{"compound": "Na4ZnBr6", "space_group": "Cc", "method": "r²SCAN+rVV10", "average Bader volume of Na [Å³]": 10.5, "average Bader volume of Zn [Å³]": 13.6, "average Bader volume of Br [Å³]": 45.3}
{"compound": "CaAu8Zn4", "space_group": "I4/mmm", "method": "DFT-r2SCAN", "shear elastic modulus [GPa]": 22.9, "Young modulus [GPa]": 64.3, "negative ratio of transverse to axial strain": 0.41, "mass per unit volume [g/cc]": 13.7, "bulk modulus B [GPa]": 112, "universal anisotropy index A^U": 1.3}
{"compound": "K2Pt(CN)4Br2", "space_group": "P21/c", "method": "DFT-r2SCAN", "ratio of bulk modulus to shear modulus": 1.81, "longitudinal wave velocity [km/s]": 2.75, "S-wave velocity V_S [km/s]": 1.55, "Debye velocity [km/s]": 1.72, "Debye temperature [K]": 187, "theoretical minimum κ_L [W/m-K]": 0.43}
{"compound": "Sc3Ni8Al", "space_group": "R3m", "method": "DFT-r2SCAN", "Fermi-level density of states [per eV per atom]": 0.81}